clean Si(001)-2×1, band of the Si-Si stretch of SiH3 bonded to Si (one mode per cell) at the reacting site after the step Si2H6(g) → Si2H5* + H* (at neighbouring atoms of two dimers in one row (bare Si and bare Ge)), 2.4 nm² cell
functional: DFT-PBEsol
remark: the product may have lower forms
mean bond distance of the stretching bonds: 2.355 Å

bare α-quartz SiO2(0001), closed by siloxane bridges, band of the antisymmetric Si-N stretch of N bonded to two C and two Si (mixed with the skeletal bend at Si bonded to N and three O; motion of the slab's own bonds; one mode per cell) at the reacting site after the step Hf(NEtMe)4 → Hf(NEtMe)3* + NEtMe*, simulation cell of 1.4 nm²
functional: r²SCAN+rVV10
remark: the product may have lower forms
mean bond distance of the stretching bonds: 1.869 Å
Cartesian IFC between the bonded atoms in the bond direction: 8.0 eV/Å²

β-Si3N4(0001) with NH2 and NH coverages of 6.0 and 6.0 nm⁻², band of the antisymmetric Si-C stretch of CH3 bonded to Si (mixed with the rock of CH3 bonded to Si; skeletal bend at Si bonded to two C, Cl and N; one mode per cell) at the reacting site after the step N-H* + SiMe3Cl → N-SiMe2Cl* + CH4, simulation cell of 1.5 nm²
functional: HSE06-D3(BJ)
remark: the product may have lower forms
mean bond distance of the stretching bonds: 1.858 Å